* Ti2Fe3Al (P63/mmc): r2SCAN meta-GGA permittivity at 633 nm (ε1) -1.5, permittivity at 633 nm (ε2) 24
* Ti2ReZn (P4/mmm): r2SCAN meta-GGA permittivity at 633 nm (ε1) 11, permittivity at 633 nm (ε2) 20